* bare θ-TaN(0001), ending in Ta, Ru atom (bonded to 3 Ta of the surface) of reacted RuO4 (split into Ru (on Ta) and 4 × O (on Ta)), adsorbed at a surface density of 1.12 × 10¹⁴ per cm²: r2SCAN on r2SCAN+rVV10 geometries (remark: the surface is metastable, as it has a lower form; other products may be lower) ground-state QTAIM charge of Ru -0.98 e, final-state Bader charge of Ru, including the core-hole charge -1.02 e, adsorbate Bader electron gain in the core-hole state (overstates charge transfer) 1.04
* gaseous SnMe(NH2)3, name: triamido(methyl)tin: binary-encounter-Bethe (BEB) theory on G0W0 levels//ωB97X-D3(BJ) (remark: not checked against measurements) electron-impact ionization rate constant (Maxwellian EEDF, Te = 2 eV) 5e-16 m³/s, electron-impact ionization rate constant (Maxwellian EEDF, Te = 3 eV) 3.8e-15 m³/s, electron-impact ionization rate constant (Maxwellian EEDF, Te = 5 eV) 2.3e-14 m³/s, electron-impact ionization rate constant (Maxwellian EEDF, Te = 10 eV) 1.1e-13 m³/s
* zincblende SiGe, cobalt atom occupying a silicon lattice site (Co_{Si}), an ordered alloy, charge 0, spin 1/2, about C3v symmetry, nucleus: Si with 4 Ge at 2.40 to 2.41 Å, 3.89 Å from the atom with the most spin, mean of 6 alike: PBEsol on HSE06 geometries (remark: another electronic state than HSE06's; may be spin-contaminated; the isotropic part lacks core polarization) ²⁹Si a_iso 2.12 MHz, ²⁹Si anisotropic HFCC A_aniso (A∥ = A_iso + 2A_aniso) 0.53 MHz
* amorphous Ga-Zn-O with Ga:Zn = 5:1, O atom (bonded to 2 Ga and 1 Zn at 1.82 to 2.06 Å) (the lower in coupling of 2 such), quenched structure 4, no defects: LAK on r2SCAN geometries (remark: such values missed their lab check; a learned potential made the glass) C_Q(¹⁷O) -3.19 MHz
* Fe [#229], diffusion of interstitial boron, ferromagnetic host, exposed to B2H6 and H2 at 1 bar each, treated as a dilute solid solution with no compound precipitation: PBEsol + harmonic transition-state theory on rescaled RPBE geometries and vibrations (remark: the same calculation in RPBE missed its lab check on diffusivities; beyond the dilute limit, so only a formal value) log10 permeability in atoms/(m·s) at 400 °C 16.3, log10 permeability in atoms/(m·s) at 800 °C 20.7
* perovskite BaTiO3 with 2 substitutional N_O and 1 V_O in 8 formula units, minimum-energy configuration among those sampled, fully optimized, P1 symmetry, a ≤ b ≤ c in pseudocubic notation: DFT-PBEsol (remark: not checked against measurements; includes local shifts around the defects) average polar displacement of Ti along a 0.014 Å, polar displacement parallel to b averaged over titanium sites 0.114 Å, c component of the average Ti polar displacement 0.095 Å
* third intermediate in the aqueous cleavage of the Si-O bond of SiF3-OH by water (helped by H3PO4), 3 further explicit waters, etchant at 1 mol/L, associative path; at this point: adduct: B3LYP-D4/C-PCM silicon–oxygen separation along the bond to the leaving group 1.827 Å
* α-cristobalite SiO2(101) with 4.9 single silanols per nm², band of the bend of OH bonded to Hf and Si (the lower in wavenumber of 2 such; one mode per cell) at the reacting site before the step Hf-O-H* + InMe3 → Hf-O-InMe2* + CH4 (earlier: HfCl4 binds at O-H and loses Cl as HCl, then H2O replaces the grafted group's Cl with OH, releasing HCl (three times)), 1.6 nm² cell: rev-vdW-DF2 (remark: not checked against measurements; less sure, as it couples to atoms that were held) out-of-plane IR intensity per cell 27 km/mol
* the aqueous cleavage of the Si-N bond of Si(NHSiH3)2(NH2)-NH2 (a cluster model of silicon nitride) by two HF, 3 further explicit waters, etchant at 1 mol/L, its parts already together, associative path: ωB97M-V/SMD//B3LYP-D4 (remark: this method missed its lab check; the change with temperature is unreliable; ωB97M-V's Si-N barriers are far below those from measured etch rates) activation free energy at 80 °C (largest rise from the reactants or any earlier minimum) 32.5 kJ mol⁻¹, log10 of the Eyring rate constant per bond (s⁻¹) at 80 °C and 1 M preassociated etchant 8.1
* zinc and hafnium co-doped AlN, hexagonal BN-like polymorph with planarity enforced, 16.7% and 16.7% of cation sites respectively, in-plane lattice fixed to that of wurtzite (0001) at -1% biaxial strain, one Al32Zn8Hf8N48 special quasirandom structure: r2SCAN+rVV10 (remark: not checked against measurements) energy difference from the wurtzite film, E − E_film(wurtzite) 383.3 meV per formula unit
* amorphous InGaZnO4 (cooled at 270 K/ps), In atom (bonded to 6 O; 3.22 Å from the defect) at interstitial H (charge -1; as a hydroxyl; nearest metals In at 2.4 Å, In at 2.6 Å, Zn at 2.6 Å, Zn at 2.8 Å and Ga at 2.9 Å): LAK on r2SCAN geometries (remark: such values missed their lab check, which had only other elements; a learned potential made the glass; it may ionize in a larger cell; metals trap two of the electrons, and in HSE06 such forms are almost never as stable as charge +1; includes a lasting rearrangement of the glass) ¹¹⁵In quadrupolar coupling constant C_Q 274 MHz
* m-ZrO2, strontium–hydrogen complex (Sr_{Zr}–H_{i}), charge state -1: DFT-r2SCAN (remark: such values missed their lab check) initial-state ΔBE(O 1s) vs. defect-free crystal (single atom at r = 3.2 Å from defect center) -0.42 eV, initial-state O 1s ΔBE referenced to the defect-free host (1 atom, distance to defect center 3.5 Å, algebraic minimum over 2 nonequivalent sites at that distance) -0.60 eV, initial-state ΔEB(O 1s) w.r.t. perfect crystal (one atom at r = 3.5 Å from defect center, higher-valued of 2 site types at this r) -0.12 eV, initial-state ΔBE(O 1s) vs. defect-free crystal (single atom at r = 3.7 Å from defect center) -0.14 eV, initial-state ΔBE(O 1s) vs. defect-free crystal (single atom at r = 3.9 Å from defect center) -0.56 eV
* AlSb [#216], substitutional Te on the Sb site at the Al-core 30° Shockley partial, Burgers vector 1/6⟨112⟩, line along ⟨110⟩, glide plane (111), core structure: glide set, with its core atoms paired along the line, one defect per 17.5 Å of line: DFT-r2SCAN (remark: this method missed its lab check in Si; includes the potential of a charged line, which depends on the cell) segregation energy to the dislocation for charge state +1, sign chosen so that positive means attraction 0.34 eV
* C [#227], magnesium–hydrogen complex (Mg_{C}–H_{i}), charge +1, spin 1, about C3v symmetry, nucleus: C with 4 C at 1.50 to 1.55 Å, 2.34 Å from the atom with the most spin, mean of 3 alike: PBEsol on HSE06 geometries ¹³C Fermi contact term a 6.33 MHz, b(¹³C) (where A∥ = a + 2b) 1.72 MHz, N↑ − N↓ in the atom's Voronoi cell 0.024 electrons
* step CH3OH* → CH2OH* + H* on DMBD-precovered Ru(10-15) (1.2 DMBD/nm²), 1.69 nm² cell, dmbd: 2,3-dimethylbutadiene: harmonic transition-state theory on optB88-vdW//rev-vdW-DF2 (remark: the same calculation in rev-vdW-DF2 missed its lab check on clean surfaces' barriers; any barrier to entering the layer is left out) log10 γ (reaction probability per gas-phase collision with the surface, no blocking by the layer, 300 °C) 0.0
* dissociation of adsorbed CoH(PF3)4 into adsorbed Co(PF3)4 and H on N(CH3)2-precovered Co/Si-terminated CoSi(100) (2.6 N(CH3)2/nm²), surface cell area 1.56 nm²: RPBE//rev-vdW-DF2 (remark: the clean surface's value is doubtful) transition-state destabilization relative to the clean surface, both energies referenced to the gas (positive = less stable) 0.87 eV